Crystal	Case	Method	Remark	Result
amorphous In-Ga-Zn oxide (In:Ga:Zn = 3:1:1)	In atom (bonded to 6 O; to 5 O without the defect; 3.64 Å from the defect) at interstitial H (charge -1; as H on metal; nearest metals In at 1.8 Å, In at 2.2 Å, In at 2.8 Å, Ga at 3.6 Å and In at 3.6 Å)	LAK on r²SCAN geometries	such values missed their lab check, which had only other elements; a learned potential made the glass; the structure isn't a minimum in HSE06; usually not the lowest form at this charge; includes a lasting rearrangement of the glass	QCC C_Q for In-115 -246 MHz
amorphous In-Ga-Zn oxide (In:Ga:Zn = 10:1:1)	In atom (bonded to 5 O; 2.57 Å from the defect) at interstitial H (charge +1; as a hydroxyl; nearest metals In at 2.5 Å, In at 2.6 Å, In at 2.6 Å, In at 2.8 Å and In at 3.1 Å)	HSE06 on r²SCAN geometries	such values missed their lab check, which had only other elements; a learned potential made the glass; includes a lasting rearrangement of the glass	QCC C_Q for In-115 366 MHz
amorphous InGaO_x (In/Ga = 3/1)	In atom (bonded to 5 O and 2 H; to 6 O without the defect; 2.31 Å from the defect) at an O vacancy holding two H (charge 0; as two H on metals; the missing O was bonded to 2 In and 2 Ga; nearest metals Ga at 1.8 Å, In at 2.3 Å, Ga at 2.5 Å, In at 2.6 Å and Ga at 3.5 Å)	LAK on r²SCAN geometries	such values missed their lab check, which had only other elements; a learned potential made the glass	QCC C_Q for In-115 -225 MHz
amorphous indium gallium zinc oxide with an atomic ratio of In:Ga:Zn = 5:1:6	In atom (bonded to 5 O and 1 H; to 5 O without the defect; 2.24 Å from the defect) at an O vacancy with one H 2.7 Å away (charge -1; as H on metal; the missing O was bonded to 1 In, 1 Ga and 1 Zn; the metals nearest to the vacant site are Ga at 1.6 Å, Zn at 1.7 Å, In at 2.3 Å, Zn at 3.2 Å and Zn at 3.7 Å)	r2SCAN	such values missed their lab check, which had only other elements; a learned potential made the glass; it may ionize in a larger cell; metals trap two of the electrons, and in HSE06 such forms are almost never as stable as charge +1	QCC C_Q for In-115 191 MHz; electric field gradient asymmetry parameter 0.82
amorphous indium gallium zinc oxide with an atomic ratio of In:Ga:Zn = 1:4:1	In atom (bonded to 5 O; 3.99 Å from the defect) at an O vacancy (charge +2; the missing O was bonded to 3 Ga; nearest metals Ga at 2.4 Å, Ga at 2.8 Å, Ga at 2.9 Å, Ga at 3.2 Å and Ga at 3.3 Å)	LAK on r²SCAN geometries	such values missed their lab check, which had only other elements; a learned potential made the glass; includes a lasting rearrangement of the glass	QCC C_Q for In-115 103 MHz
amorphous In2O3	In atom (bonded to 5 O; 2.89 Å from the defect) at interstitial H (charge +1; as a hydroxyl; nearest metals In at 2.6 Å, In at 2.7 Å, In at 2.7 Å, In at 2.9 Å and In at 2.9 Å)	HSE06 on r²SCAN geometries	such values missed their lab check, which had only other elements; a learned potential made the glass	QCC C_Q for In-115 108 MHz
amorphous InGaZnO4	In atom (bonded to 4 O and 1 H; to 5 O without the defect; 1.67 Å from the defect) at an O vacancy holding one H (charge -1; as H on metal; the missing O was bonded to 3 In and 1 Zn; nearest metals In at 1.7 Å, Zn at 1.7 Å, In at 2.1 Å, In at 2.5 Å and Ga at 3.6 Å)	HSE06 on r²SCAN geometries	such values missed their lab check, which had only other elements; a learned potential made the glass; it may ionize in a larger cell; metals trap two of the electrons, and in HSE06 such forms are almost never as stable as charge +1	QCC C_Q for In-115 -199 MHz
amorphous In-Ga-Zn oxide (In:Ga:Zn = 3:1:2)	In atom (bonded to 6 O; 2.58 Å from the defect) at an O vacancy with one H 2.1 Å away (charge -1; as H on metal; the missing O was bonded to 3 In; the metals nearest to the vacant site are In at 1.8 Å, In at 2.1 Å, In at 2.5 Å, In at 3.7 Å and In at 3.7 Å)	LAK on r²SCAN geometries	such values missed their lab check, which had only other elements; a learned potential made the glass; the structure isn't a minimum in HSE06; it may ionize in a larger cell; metals trap two of the electrons, and in HSE06 such forms are almost never as stable as charge +1	QCC C_Q for In-115 -272 MHz